DFT results

According to HSE, Al on Si's site next to interstitial H in alpha-quartz SiO2 in P3221 (charge +1, spin 1/2, about C1 symmetry, nucleus: O with 1 Si at 1.61 Å and 1 Al at 1.69 Å, 2.65 Å from the atom with the most spin) (remark: HSE06, which gave the structure, may spread the hole too far) has a smallest-magnitude principal value of the ¹⁷O hyperfine tensor of 24.6 MHz, a ¹⁷O principal hyperfine coupling constant (middle by magnitude) of 25.4 MHz, a largest-magnitude principal value of the ¹⁷O hyperfine tensor of -95.8 MHz and a core-polarization contribution to the ¹⁷O isotropic hyperfine coupling constant of 33.8 MHz. According to HSE, La on Hf's site in monoclinic HfO2 in P21/c (charge +1, spin 1, about C1 symmetry, nucleus: O with 1 O at 2.10 Å and 4 Hf at 2.20 to 2.45 Å, 2.1 Å from the atom with the most spin) (remark: a lower, rearranged state exists) has a smallest-magnitude principal value of the ¹⁷O hyperfine tensor of -0.63 MHz, a ¹⁷O principal hyperfine coupling constant (middle by magnitude) of -1.08 MHz, a largest-magnitude principal value of the ¹⁷O hyperfine tensor of -110 MHz and a core-polarization contribution to the ¹⁷O isotropic hyperfine coupling constant of 31.2 MHz.